Computed values

- non-crystalline In–Ga–Zn oxide with [In]:[Ga]:[Zn] = 1:3:6, O atom (bonded to 2 Ga and 1 Zn; to 3 Ga and 1 Zn without the defect; 3.55 Å from the defect) at an O vacancy (charge +2; the missing O was bonded to 1 Ga and 2 Zn; nearest metals Ga at 1.8 Å, Zn at 2.6 Å, Zn at 3.0 Å, Zn at 3.3 Å and Zn at 3.5 Å): HSE06 on r2SCAN geometries (remark: such values missed their lab check; a learned potential made the glass; includes a lasting rearrangement of the glass) ¹⁷O quadrupolar coupling constant C_Q 3.33 MHz
- cubic indium(III) phosphide in F-43m, Y_In at the (111) intrinsic stacking fault, in the q = 0 charge state: PBEsol on rescaled r2SCAN geometries (VASP) (remark: not checked against measurements) ΔE_seg (site adjacent to the fault plane, nearest position, negative = segregation favored) -0.097 eV